Computed values

crystal & case & theory & remark & result \\
\hline
Ge(100)-(2×1), with one H on each dimer atom & reaction Ge-H* + InMe3 → Ge-Me* + InHMe2 (ligand's swap with surface hydrogen), 1.28 nm² cell & HSE06-D3(BJ)//r2SCAN+rVV10 & not checked against measurements & energy of adsorption before reaction, with negative values for bound states -0.69 eV; energy of the separated products relative to the separated reactants -0.12 eV; pre-desorption reaction energy, from separated reactants to adsorbed products -0.73 eV; energy needed to release the adsorbed product into the gas phase 0.61 eV \\
bare Si(100)-p(2×2) with buckled dimers & reaction SiH3(NiPr2) → SiH3* + NiPr2* (dissociative adsorption), 1.18 nm² cell & HSE06-D3(BJ)//r2SCAN+rVV10 & not checked against measurements & energy change on reactant adsorption (adsorbed minus separated) -1.52 eV; reaction energy referenced to the separated reactants, for the most favourable site found -2.86 eV \\
SiO₂(101) (α-cristobalite, 4.9 single silanols/nm²) & reaction La-O-H* + SiH3(NiPr2) → La-O-SiH3* + HNiPr2 (next cycle's ligand exchange; following O-H* + LaCp3 → O-La(C5H5)2* + CpH and then O-La(C5H5)2* + H2O → O-La(C5H5)(OH)* + CpH and then O-La(C5H5)(OH)* + H2O → O-La(OH)2* + CpH; the grafted La is bonded to two O and two OH of the surface), 1.63 nm² cell & rev-vdW-DF2//r2SCAN+rVV10 & not checked against measurements; the reference surface relaxed to a lower form; the starting fragment isn't quite the equation's & energy change on reactant adsorption (adsorbed minus separated) -1.09 eV; reaction energy with reactants and products at infinite separation -0.49 eV; overall reaction energy at the most favourable site found (isolated reactants → isolated products) -0.61 eV; pre-desorption reaction energy E_rxn (vs. separated reactants) -1.20 eV; energy change on desorption of the product molecule (adsorbed → gas) 0.70 eV \\